Calculated properties

crystal; space group; method; density of states within about 0.4 eV of the Fermi level [states/eV per atom]
Hf3ZrBi2As2; P3m1; r2SCAN; 0.297
cubic ReO3; Pm-3m; HSEsol; 0.205